LAK on r2SCAN geometries run on amorphous InGaZnO4 (cooled at 3 K/ps), Zn atom (bonded to 4 O; 3.99 Å from the defect) at interstitial H (charge -1; as a hydroxyl; nearest metals Zn at 2.5 Å, Ga at 2.7 Å, Ga at 2.8 Å, Zn at 2.8 Å and In at 2.9 Å) (remark: such values missed their lab check; a learned potential made the glass; metals trap two of the electrons, and in HSE06 such forms are almost never as stable as charge +1) finished: C_Q(⁶⁷Zn) = -18.5 MHz